First-principles data

With HSE06, we obtain for an Ag atom occupying an Al lattice site ($\mathrm{Ag_{Al}}$) in corundum (aluminum(III) oxide) (charge +1, spin 1/2, about C1 symmetry, nucleus: O with 3 Al at 1.83 to 1.94 Å and 1 Ag at 2.07 Å, 2.07 Å from the atom with the most spin) a smallest-magnitude principal value of the ¹⁷O hyperfine tensor of -21.8 MHz, a ¹⁷O A-tensor eigenvalue of intermediate magnitude of -22.0 MHz, a ¹⁷O A-tensor eigenvalue of largest magnitude of -140 MHz and a core contribution to the ¹⁷O Fermi contact term of 32.5 MHz.
Calculations on anatase TiO$_{2}$ (I41/amd) doped with Sn on 6.25% of the Ti sites (1.8×10²¹ cm⁻³) (neutral dopants in a periodic supercell, undoped r2SCAN lattice parameters, without SOC) with HSE06 on r²SCAN geometries (remark: not checked against measurements) yield a v$_{doped}$/v$_{undoped}$ (conduction band velocity, supercell folding corrected, at the filling level for one electron per dopant) of 1.01, an unfolded conduction-band spectral weight at the Fermi level expected for one electron per dopant of 87 %, a relative Sn weight in conduction-band states at the one-electron-per-dopant filling level of 0.0 % and a projection of the pristine host conduction band onto the atom the dopant replaces, at the Fermi energy assuming one electron per dopant of 6.0 %.
With ωB97M-V/C-PCM//B3LYP-D4, we obtain for the aqueous cleavage of the Si-O bond of Si(OH)2-O in the ring Si(OH)2O(SiH2O)2 (a cluster model of strained SiO2) by HF2⁻ with NH4⁺ (extra explicit H2O: 3, etchant: 1 mol/L, preassociated, mechanism: associative) (remark: this method missed its lab check) a Gibbs free energy of association of the separated reactants into the reactant complex at 25 °C of 10.6 kJ/mol, a G$_{rel}$ of the Si–F bond-forming, H-transfer transition state TS1 (25 °C, zero at separated reactants) of 45.4 kJ/mol, a ΔG of the adduct intermediate with respect to the separate reactants at 25 °C of 27.6 kJ/mol, a Gibbs free energy of TS2 (Si–O bond cleavage with 2 H transfers) relative to the separated reactants at 25 °C of 59.8 kJ/mol and a ΔG$_{PC}$ relative to isolated reactants (T = 25 °C) of -0.7 kJ/mol.
Calculations on a Si dangling bond (backed by two Si and one O) with added F (charge 0; 0.1 Å into the amorphous SiO2 from the Si/SiO2 interface at the channel's upper face; nearest its centre are Si at 0.8 Å, F at 0.8 Å and O at 2.0 Å) in a stack of La-doped HfO2/SiO2 on Si(001) with PBEsol on HSE06 geometries (remark: atoms' shifts narrowly missed their lab check; one small model of the interface) yield an initial-state Si 2p BE with the defect minus that without it, for one atom 0.8 Å from the defect center of 0.64 eV, an initial-state O 1s BE with the defect minus that without it, for one atom 2.0 Å from the defect center of 0.14 eV, a defect-induced Si 2p XPS binding energy shift in the initial-state approximation, averaged over 2 atoms located 2.7 Å from the center of the defect of -0.01 eV, an initial-state O 1s BE with the defect minus that without it, for one atom 3.3 Å from the defect center of -0.06 eV, an initial-state O 1s BE with the defect minus that without it, for one atom 3.6 Å from the defect center of -0.07 eV and an initial-state Si 2p BE with the defect minus that without it, for one atom 3.7 Å from the defect center of 0.08 eV.
With HSE06, we obtain for F_Te defect in a free-standing 2H-MoTe$_{2}$ monolayer (remark: the defect holds the carrier little better than the perfect sheet does; a charge is only barely stable; such values missed their lab check) a (0/−) CTL above the VBM of 1.44 eV, a (0/−) CTL below the CBM of 0.13 eV, an ε(0/-1) vs. vacuum of -3.78 eV, a (−/2−) CTL above the VBM of 1.84 eV, a (−/2−) CTL below the CBM of -0.27 eV and an ε(-1/-2) vs. vacuum of -3.38 eV.
With RPBE//r²SCAN+rVV10, we obtain for the ligand transfer F* + AlCl(CH3)2 → CH3* + AlFCl(CH3), which hands CH3 to a top Zr atom (originally bonded to 5 F and 3 O; already with 2 CH3 in place of as many F) on ZrO$_{2}$($\bar{1}$11) (monoclinic, fluorinated surface, 18.0 F/nm²) (1.33 nm² surface cell) (remark: not checked against measurements; a surface atom is also pulled from its site; the starting surface has a lower form; the surface is metastable, as it has a lower form) a net reaction energy including product desorption, relative to the separated reactants of 0.00 eV, a final-state energy before desorption, relative to the separated reactants of -0.64 eV and an E$_{des}$(product) of 0.64 eV.
With HSE06 on r²SCAN geometries, we obtain for a Ga atom (bonded to 6 O at 1.91 to 2.16 Å) in amorphous multicomponent oxide with In, Ga and Zn cations in a mole ratio of 3:2:1 (no defects, quench #5) (remark: such values missed their lab check; a learned potential made the glass) a ⁷¹Ga quadrupole coupling C_Q (eQV_zz/h) of 16.5 MHz.
With PBEsol (partly with r²SCAN force constants) + T-matrix and Boltzmann transport, we obtain for an interstitial Cr atom ($\mathrm{Cr_{i}}$) in 4H-carborundum (P6$_{3}$mc) (4H, q = +1, 1 unpaired spin(s), phonon–carrier scattering neglected, 1×10^20 cm⁻³ defects) (remark: the same calculation in r2SCAN missed its lab check on dopants that give free carriers; the defect's scattering is probably a little low; leaves out scattering by the defect's spin or reorientation) an average phonon-defect scattering rate at 2 THz of 0.33 ns⁻¹, an average phonon-defect scattering rate at 3 THz of 1.8 ns⁻¹, an average phonon-defect scattering rate at 4 THz of 6.3 ns⁻¹, an average phonon-defect scattering rate at 6 THz of 40 ns⁻¹, an average phonon-defect scattering rate at 8 THz of 130 ns⁻¹ and an average phonon-defect scattering rate at 12 THz of 130 ns⁻¹.